First-principles data

With PBEsol, we obtain for hcp Rh [P63/mmc] (remark: doubtful) a mean Fermi speed of 3.870 10⁵ m/s.